Computed values

Ga2Al2AsSb3 (space group P3m1) was studied in r2SCAN, where its average DOS within approximately ±0.4 eV of the Fermi level equals 0.038 states/eV per atom. A neutral Mg interstitial in Mg2AgGeTe4 (space group I-42m) (32-atom cell) was studied in r2SCAN, where its average DOS within approximately ±0.4 eV of the Fermi level equals 0.161 states/eV per atom. L12 TaIr3 (space group Pm-3m) was studied in HSE06, where its average DOS within approximately ±0.4 eV of the Fermi level equals 0.221 states/eV per atom. Within PBEsol, Ge substituting for Al (site 2 of 2) in MnFeAl2 (space group I-4m2) (1 in 18) is found to have an average DOS within approximately ±0.4 eV of the Fermi level of 0.749 states/eV per atom, a spin polarisation in the vicinity of the Fermi level of -36.78 %, a total magnetization of the cell of 40.41 μB and a maximum local spin moment of 2.493 μB. Within PBEsol, Ga4N3As (space group Pm, no. 6) is found to have an average DOS within approximately ±0.4 eV of the Fermi level of 0.057 states/eV per atom. A neutral Ga_i center in Ag3GaBi3S8 (space group R-3m, no. 166) (30-atom supercell) was studied in HSE06, where its average DOS within approximately ±0.4 eV of the Fermi level equals 0.081 states/eV per atom. Within r2SCAN+rVV10, a neutral V_Pt center (site 2 of 4) in Nb2CrPt9 (space group P4/mmm, no. 123) (24-atom supercell) is found to have an average DOS within approximately ±0.4 eV of the Fermi level of 0.543 states/eV per atom, a spin polarisation in the vicinity of the Fermi level of 30.73 %, a total magnetization of the cell of 8.311 μB and a maximum local spin moment of 3.670 μB. Within optPBE-vdW, Y2Cu3GaGe4 (space group C222, no. 21) is found to have an average DOS within approximately ±0.4 eV of the Fermi level of 0.232 states/eV per atom. Within r2SCAN, Au3InSb2 (space group Cmcm, no. 63) is found to have an average DOS within approximately ±0.4 eV of the Fermi level of 0.357 states/eV per atom. Within r2SCAN, a neutral N_i center in WRu3Si2 (space group P4/mmm, no. 123) (24-atom supercell) (remark: doubtful) is found to have an average DOS within approximately ±0.4 eV of the Fermi level of 0.366 states/eV per atom. Mn substituting for V in Zr2V3Ir (space group R-3m) (1 in 12) was studied in PBEsol (remark: doubtful: the average over energy may be far from the value at the Fermi level itself, and can even change the other way), where its average DOS within approximately ±0.4 eV of the Fermi level equals 0.889 states/eV per atom. Within GAM, a Sb_Te center (site 3 of 8) in HfZr2PtTe8 (space group P3m1, no. 156) (site fraction 1/32) is found to have an average DOS within approximately ±0.4 eV of the Fermi level of 0.301 states/eV per atom. Within r2SCAN, a P_S center (next to 1 Cu and 3 Rh) in Rh3Cu3S8 (space group R-3m, no. 166) (12.5% P doping) is found to have an average DOS within approximately ±0.4 eV of the Fermi level of 0.656 states/eV per atom. A Be_Sn center in L12 Pt3Sn (site fraction 1/8) was studied in PBEsol, where its average DOS within approximately ±0.4 eV of the Fermi level equals 0.404 states/eV per atom. A neutral H_i center in Ca2Pd3Au (space group R-3m, no. 166) (24-atom supercell) was studied in r2SCAN, where its average DOS within approximately ±0.4 eV of the Fermi level equals 0.384 states/eV per atom. FeSi (space group Pm-3m, no. 221) was studied in LDA+SOC, where its average DOS within approximately ±0.4 eV of the Fermi level equals 0.494 states/eV per atom.